DFT results

Nb2Ta8Zr [#12] was studied in r2SCAN meta-GGA (remark: metallic, and in good metals electrons carry most of the heat), where its bulk modulus divided by modulus of rigidity equals 3.69, its v_l equals 4.15 km s⁻¹, its shear sound velocity equals 1.85 km s⁻¹, its mean acoustic wave velocity equals 2.09 km s⁻¹, its T_D equals 235 K and its minimum lattice contribution to the thermal conductivity equals 0.63 W/mK. Within HSE06 hybrid DFT, brannerite-type CuO6V2 [#12] is found to have a calculated E_g (direct) of 3.33 eV. MoRh5 [P-62m] was studied in r2SCAN meta-GGA, where its shortest Rh–Rh distance equals 2.67 Å and its shortest Mo–Rh bond length equals 2.68 Å. Nb4TaTi3 [#71] was studied in r2SCAN meta-GGA, where its calculated E_g (with SOC) equals 0.00 eV. Ac2HgS4 [#12] was studied in r2SCAN+rVV10, where its formation energy equals -1.86 eV/atom. Within r2SCAN meta-GGA, AsIrSn [#14] is found to have a CIE L* of 68, a CIE a* of 3, a CIELAB b* of -8 and a C* (CIELAB color) of 9. ScMg4Ag [P4/mmm] was studied in r2SCAN meta-GGA, where its density of states at the Fermi level equals 0.55 per eV per atom. Within r2SCAN meta-GGA, MgNTiZr2 [#123] is found to have a volume per atom of 17.2 Å3/atom. BiPt4Te8 [#166] was studied in r2SCAN+rVV10, where its ⟨q_Bader⟩(Bi) equals 0.44 e, its ⟨q_Bader⟩(Pt) equals -0.41 e and its ⟨q_Bader⟩(Te) equals 0.15 e. Within r2SCAN meta-GGA, O6Ra2ReSc [#225] is found to have a real part ε_1 of the complex permittivity for 633 nm light of 3.3 and an ε_2 at 633 nm of 0.07. Within r2SCAN meta-GGA, RbAg2PSeS3 [Cm] is found to have a conduction-band effective mass at 17° from the normal to the (001) plane of 0.22 m₀, a b-axis electron effective mass of 0.23 m₀ and an electron effective mass at 17° from the a axis of 0.32 m₀. Within r2SCAN meta-GGA, Mn6Si5 [#72] is found to have an occupation n_3d per Mn atom of 5.9, a centre of gravity of the occupied Mn 3d states with respect to the Fermi energy of -2.53 eV, an occupation n_3p per Si atom of 3.0 and a centre of gravity of the occupied Si 3p states with respect to the Fermi energy of -4.55 eV. Within r2SCAN meta-GGA, AgIrO6V [#163] is found to have an occupation n_4d per Ag atom of 9.5, a centre of gravity of the occupied Ag 4d states with respect to the Fermi energy of -2.55 eV, an occupation n_5d per Ir atom of 6.2, a centre of gravity of the occupied Ir 5d states with respect to the Fermi energy of -5.08 eV, an occupation n_3d per V atom of 2.9 and a centre of gravity of the occupied V 3d states with respect to the Fermi energy of -4.38 eV. Zr2Ti4Zn3N3 [C2/c] was studied in r2SCAN meta-GGA, where its Zr 4d partial density of states at the Fermi level per eV per Zr atom equals 0.64, its Ti 3d partial density of states at the Fermi level per eV per Ti atom equals 0.82, its Zn 3d partial density of states at the Fermi level per eV per Zn atom equals 0.018 and its N 2p partial density of states at the Fermi level per eV per N atom equals 0.060. C4H14F5N2Sc [#72] was studied in r2SCAN+rVV10 shifted to the HSE06 gap, where its long-wavelength limit of the optical refractive index n_∞ equals 1.51, its ion-clamped dielectric constant equals 2.27, its n at 589 nm equals 1.51, its birefringence in the long-wavelength limit equals 0.008, its birefringence (λ = 589 nm) equals 0.009 and its constringence equals 85. NbRh2 [Cmmm] was studied in r2SCAN meta-GGA, where its formation energy equals -0.55 eV/atom. Sc2Zr [#155] was studied in r2SCAN meta-GGA, where its mean combined spin moment of each Zr atom and the polarization it induces equals 0.23 μB. AlSc3Zn3 [#44] was studied in r2SCAN meta-GGA, where its second-order elastic constant C11 equals 110 GPa, its second-order elastic constant C12 equals 52.5 GPa, its second-order elastic constant C13 equals 49.5 GPa, its second-order elastic constant C22 equals 172 GPa, its second-order elastic constant C23 equals 44.6 GPa and its second-order elastic constant C33 equals 166 GPa. Within r2SCAN + spin-orbit coupling, K2O6PbTe [#146] is found to have a valence-band spin splitting of 11 meV and a conduction-electron spin splitting of 0.00 meV. Within r2SCAN meta-GGA, IrPdTi [#63] is found to have a worst-axis resistivity scaling figure of merit ρ_0 × λ of 12.9 ×10⁻¹⁶ Ω m². Within r2SCAN meta-GGA, CaPd2Zn2 [I4/mmm] is found to have an unscreened Drude ħω_p of 4.83 eV, an unscreened plasma energy (minimum over polarisation directions) of 4.53 eV, a first (lowest) plasmon energy of 9.68 eV, a Q_LSP (−ε′/ε″) at 633 nm of 0.87, a solar-weighted absorptance of an optically thick sample of 30 % and a visible light transmittance of a 10 nm film of 35 %. Within r2SCAN+rVV10, AuF6Ru [#12] is found to have an effective mass of electrons along the crystallographic a axis of 2.5 m₀ and a b-axis electron effective mass of 21 m₀. Within r2SCAN meta-GGA, CoNbTi4 [#12] is found to have a volume per atom of 16.0 Å3/atom. As2SbY [#6] was studied in r2SCAN+rVV10, where its real part ε_1 of the complex permittivity for 633 nm light equals 18 and its ε_2 at 633 nm equals 27.